With linear response in r²SCAN, we obtain for Zr3Rh2IrIn3 in P-6 an EPC constant λ calculated with r2SCAN of 0.71.